First-principles data

Within DFT (r2SCAN), a neutral Ta monovacancy in Mg$_{2}$InTaO$_{6}$ [#146] is found to have a vacancy-induced Δμ$_{tot}$ of 1 μB.
A neutral Fe vacancy in Er2FeIr3 [P63/mmc] was studied in DFT (r2SCAN) (remark: 4f moments left out), where its vacancy-induced Δμ$_{tot}$ equals 3.51 μB.
A neutral O monovacancy in Mn(NO$_{3}$)$_{2}$ (manganese nitrate) [#205] was studied in r2SCAN+U, where its vacancy-induced Δμ$_{tot}$ equals 0.00 μB.
Within r2SCAN+rVV10, a neutral O vacancy in PbTeO3 [P41] is found to have a vacancy-induced Δμ$_{tot}$ of 0.00 μB.
A neutral Ga monovacancy in rhombohedral lanthanum gallate [#167] was studied in DFT (r2SCAN), where its vacancy-induced Δμ$_{tot}$ equals 1 μB.
Within r2SCAN+rVV10, a neutral Ba monovacancy in BaPd$_{2}$Cd$_{3}$ [#191] is found to have a vacancy-induced Δμ$_{tot}$ of 0.00 μB.
A neutral Ga monovacancy in Y$_{2}$Ir$_{2}$Ga [#71] was studied in DFT (r2SCAN), where its vacancy-induced Δμ$_{tot}$ equals 0.00 μB.
Within DFT (r2SCAN), a neutral Te monovacancy in Cu$_{2}$GeTe$_{3}$ (copper germanium telluride) [#44] is found to have a vacancy-induced Δμ$_{tot}$ of 0.00 μB.
A neutral Ni vacancy in Zr3Ni3Sb4 [I-43d] was studied in DFT (r2SCAN), where its vacancy-induced Δμ$_{tot}$ equals 0.00 μB.
A neutral Zn vacancy in LaZn3As3 [Pnma] was studied in r2SCAN+rVV10, where its vacancy-induced Δμ$_{tot}$ equals 0.00 μB.
A neutral C monovacancy in TaMoC [#12] was studied in DFT (r2SCAN), where its vacancy-induced Δμ$_{tot}$ equals 0.00 μB.
A neutral O vacancy in NdZn3V4O12 [Im-3] was studied in DFT (r2SCAN) (remark: 4f moments left out), where its vacancy-induced Δμ$_{tot}$ equals 2 μB.
Within DFT (r2SCAN), a neutral La monovacancy in orthorhombic perovskite lanthanum indate is found to have a vacancy-induced Δμ$_{tot}$ of 1 μB.
Within r2SCAN+rVV10, a neutral Cd vacancy in MgHg2CdS4 [I-42m] is found to have a vacancy-induced Δμ$_{tot}$ of 0.00 μB.
Within r2SCAN+rVV10, a neutral Zn monovacancy in ZnSnBi$_{2}$ [#122] is found to have a vacancy-induced Δμ$_{tot}$ of 0.00 μB.
A neutral N monovacancy in Sr$_{2}$W$_{2}$N$_{5}$ [#12] was studied in DFT (r2SCAN), where its vacancy-induced Δμ$_{tot}$ equals 0.63 μB.
Within r2SCAN+rVV10, a neutral Fe monovacancy in Heusler Ru$_{2}$FeSi is found to have a vacancy-induced Δμ$_{tot}$ of -7.56 μB.
A neutral Sc monovacancy in Sc$_{2}$AgSi$_{2}$ [#127] was studied in DFT (r2SCAN), where its vacancy-induced Δμ$_{tot}$ equals 0.00 μB.
A neutral O monovacancy in Ba$_{2}$NiOsO$_{6}$ [#164] was studied in DFT (r2SCAN), where its vacancy-induced Δμ$_{tot}$ equals 2 μB.
Within r2SCAN+rVV10, a neutral S monovacancy in BaS$_{3}$ (barium trisulfide) [#18] is found to have a vacancy-induced Δμ$_{tot}$ of 0.00 μB.
A neutral N monovacancy in Ti$_{3}$N$_{2}$ [#71] was studied in DFT (r2SCAN), where its vacancy-induced Δμ$_{tot}$ equals 0.00 μB.
Within DFT (r2SCAN), a neutral O monovacancy in wakefieldite (yttrium orthovanadate) is found to have a vacancy-induced Δμ$_{tot}$ of 0.00 μB.
Within DFT (r2SCAN), a neutral Cr monovacancy in HgCr$_{2}$O$_{4}$ (mercury chromite) [#227] is found to have a vacancy-induced Δμ$_{tot}$ of -6 μB.
Within r2SCAN+rVV10, a neutral Bi vacancy in BiSb2Se4 [Cmcm] is found to have a vacancy-induced Δμ$_{tot}$ of 0.00 μB.
Within DFT (r2SCAN), a neutral Mo vacancy in GdMo5O8 [P21/c] is found to have a vacancy-induced Δμ$_{tot}$ of 1.1 μB.
A neutral Ge monovacancy in Ge$_{3}$TeSe$_{2}$ [#156] was studied in r2SCAN+rVV10, where its vacancy-induced Δμ$_{tot}$ equals 0.00 μB.
Within DFT (r2SCAN), a neutral O monovacancy in Mn$_{3}$WO$_{6}$ [#148] is found to have a vacancy-induced Δμ$_{tot}$ of 0.00 μB.
A neutral N vacancy in Ba3TlN [C2/m] was studied in DFT (r2SCAN), where its vacancy-induced Δμ$_{tot}$ equals 0.86 μB.
Within DFT (r2SCAN), a neutral Sb monovacancy in Mg$_{2}$Pd$_{3}$Sb [#164] is found to have a vacancy-induced Δμ$_{tot}$ of 0.00 μB.
A neutral Mg monovacancy in chalcopyrite magnesium silicon phosphide was studied in DFT (r2SCAN), where its vacancy-induced Δμ$_{tot}$ equals 0.00 μB.
Within DFT (r2SCAN), a neutral O monovacancy in Ti$_{2}$SnO$_{6}$ [#136] is found to have a vacancy-induced Δμ$_{tot}$ of 0.00 μB.
Within DFT (r2SCAN), a neutral C monovacancy in Tb$_{2}$Mo$_{2}$C$_{3}$ [#12] (remark: 4f moments left out) is found to have a vacancy-induced Δμ$_{tot}$ of 0.00 μB.